{"compound": "monoclinic ZrO2", "space_group": "P2_1/c", "system": "nitrogen–magnesium complex (NO–MgZr), charge +2, spin 1/2, on the O site with 3 Zr at a mean 2.09 Å, about C1 symmetry, nucleus: Zr with 7 O at 2.09 to 2.28 Å, 3.31 Å from the atom with the most spin", "method": "r2SCAN on HSE06 geometries", "quadrupole coupling eQVzz/h of ⁹¹Zr [MHz]": -44.0, "net spin on the atom (in its Voronoi cell) [electrons]": 0.011}
{"compound": "ordered Hf0.5Zr0.5O2", "space_group": "Pc", "system": "titanium–aluminum complex (TiHf–AlHf), polar orthorhombic phase, Hf and Zr in alternate (001) planes, charge 0, spin 1/2, about C1 symmetry, nucleus: Zr with 7 O at 2.05 to 2.34 Å, 3.57 Å from the atom with the most spin", "method": "r2SCAN on HSE06 geometries", "remark": "a lower, rearranged state exists", "quadrupole coupling eQVzz/h of ⁹¹Zr [MHz]": -27.0, "net spin on the atom (in its Voronoi cell) [electrons]": -0.001}